DFT results

| Formula | Symmetry | System | Functional | Remark | Average electron effective mass [mₑ] | experiment |
|---|---|---|---|---|---|---|
| tetragonal K₂HgSiTe₄ | I4̄2m | +1.5% axial strain along [001] at fixed cross-section | mBJ | - | 0.43 | - |
| Al2Ge2TeSe | P2/m | - | rev-vdW-DF2 | - | 0.09 | - |
| beta-KrF2 | P42/mnm | at 4 GPa | HSE06+D3 | - | 0.93 | - |
| tetragonal Ba₂MgF₆ | I4/mmm | - | vdW-DF2 | - | 0.53 | - |
| rhombohedral MgSnC₂N₄ | R3̄m | - | mBEEF | - | 0.66 | - |
| C7H3IN4 | P21 | at 4.5 GPa | HSE06+D3(BJ) | doubtful | 2.47 | - |
| hexagonal RaO (radium oxide) | P6₃/mmc | - | r²SCAN+SOC | - | 0.25 | - |
| rhombohedral ZnSe (zinc(II) selenide) | R3m | - | MS2 | - | 0.12 | ZnSe (phase not stated): electron mass 0.17 m_e (300 K, zincblende and wurtzite not distinguished) |
| orthorhombic Hf₂TiSiO₈ | Cmm2 | -3% (001) biaxial strain, out-of-plane dimension fixed | GLLB-SC | doubtful | 2.31 | - |
| orthorhombic Pb₂Mg₆Se₄Te₃S | Fmm2 | -1% equibiaxial strain in (001) | PBEsol | - | 0.34 | - |
| rhombohedral LiYTi₂O₆ | R3 | - | r²SCAN+rVV10 | doubtful | 2.85 | - |
| Sn2ZrSSe5 | P3m1 | - | rVV10 | - | 0.43 | - |
| Al7PAs6 | R3m | -1% biaxial strain in the (0001) plane | PBEsol | - | 0.31 | - |
| C26H18Se2 | P-1 | at 2 GPa | rVV10 | doubtful: two programs disagree under rVV10 | 4.89 | - |
| monoclinic C₆H₅NSe₃ | P2₁/m | at 1 GPa | HSE06+D3(BJ) | - | 1.47 | - |
| orthorhombic Sc₂NbSbO₈ | Cmmm | keeping the Sc₂BiSbO₈ lattice | PBEsol | - | 0.68 | - |
| triclinic Ag₂CdZn₃Ga₂S₈ | P1 | at 6 GPa | PBEsol | - | 0.17 | - |
| monoclinic Sn₄Hg₂S₃Te₃ | Pm | at 2 GPa | PBEsol | doubtful: the gap is so narrow that the bands may be inverted | 0.15 | - |
| InGaS3 | P61 | at 1.5 GPa | PBEsol | - | 0.21 | - |
| monoclinic ZnCdSn₄O₆ | Pm | at 2.5 GPa | PBEsol | doubtful: the gap is so narrow that the bands may be inverted | 0.70 | - |
| CsYHgSe3 | Cmcm | +1.5% uniaxial strain along [010] | vdW-DF-C09 | - | 0.22 | - |
| cubic SiSn | F4̄3m | +1.5% equibiaxial strain in (111) | rMS-RPBEl | - | 0.14 | - |
| K2NiF4-type calcium orthogermanate | - | +0.75% equibiaxial strain in (100) | PBEsol+D3 | - | 0.41 | - |
| fcc Rn | - | - | r²SCAN+D4 | - | 0.32 | - |
| orthorhombic YCrO₃ (yttrium chromite) | Pnma | +1.6% strain applied along the [100] axis | r2SCAN | not the ground state; doubtful: the result may have an error that comes from the set-up or the analysis | 1.60 | - |
| Sc2S3 | Fddd | +2.4% biaxial strain in the (001) plane, other dimensions held | r²SCAN+D3(BJ) | doubtful | 0.52 | - |
| trigonal MgPb₅Se₂Te₄ | P3m1 | - | r2SCAN | doubtful | 0.73 | - |
| orthorhombic Na₂SnI₄ | Cmmm | - | HSE06 | - | 0.43 | - |
| orthorhombic Cu₂CdSiTe₄ | Ama2 | - | PBEsol | doubtful: the gap is so narrow that the bands may be inverted | 0.07 | - |
| monoclinic Na₃TaF₈ (sodium octafluorotantalate) | C2/c | +2% equibiaxial strain in (100) | PBEsol | doubtful | 6.64 | - |
| LiNbRuPb | F-43m | - | HSE06 | - | 0.44 | - |
| rhombohedral LiLa₂FeO₆ | R3̄ | -3% (112̄0) biaxial strain, out-of-plane dimension fixed | HSEsol | not the ground state; doubtful | 1.36 | - |